Computed values

Q: What does r²SCAN+rVV10 give for the reaction O-H* + Ru(EtCp)2 → O-Ru(EtCp)* + EtCpH (Ru(EtCp)2 = bis(ethylcyclopentadienyl)ruthenium) at a full inhibitor layer of butyltrihydroxysilane (bound by Si(nBu)(OH)3 → SiC4H11O3* + H*; 2.8 per nm²), less one molecule per cell, on SiOCH, modeled as methylated amorphous SiO2 with 2.8 Si-CH3 and 1.4 OH per nm² (lateral cell area: 1.45 nm²) (remark: one patch of a glass that a learned potential made; the slab may have a lower form)?
A: The Bader charge of the reacting O atom at the transition state is -1.45 e, the Bader charge of the reacting H atom at the transition state is 0.47 e, the Bader charge of the reacting Ru atom at the transition state is 0.87 e and the Bader charge of the reacting C atom at the transition state is -0.20 e.

Q: What does r²SCAN+rVV10 give for the reaction O-[C2H5]* + MoCl5 → O-MoCl4* + [C2H5]Cl at a full inhibitor layer of iodoethane (bound by EtI + H* → C2H5* + HI; 4.5 per nm²), less one molecule per cell, on amorphous Al2O3 with 7.2 OH per nm² (1.11 nm² cell) (remark: one patch of a glass that a learned potential made; the slab has a lower form)?
A: The Bader charge of the reacting O atom at the transition state is -1.15 e, the Bader charge of the reacting C atom at the transition state is 0.05 e, the Bader charge of the reacting Mo atom at the transition state is 2.24 e and the Bader charge of the reacting Cl atom at the transition state is -0.52 e.

Task: estimate the r²SCAN+rVV10 result for the reaction O-H* + HfCp(NMe2)3 → O-Hf(C5H5)(NMe2)2* + HNMe2 (HfCp(NMe2)3 = (cyclopentadienyl)tris(dimethylamido)hafnium) at a full inhibitor layer of iodoethane (bound by EtI → C2H5* + I*; 1.7 per nm²), less one molecule per cell, on non-crystalline HfO2 with 6.7 surface OH groups per square nanometer (lateral cell area: 1.19 nm²) (remark: one patch of a glass that a learned potential made).
Answer: Bader charge of the reacting O atom at the transition state -1.33 e, Bader charge of the reacting H atom at the transition state 0.56 e, Bader charge of the reacting Hf atom at the transition state 2.36 e and Bader charge of the reacting N atom at the transition state -1.22 e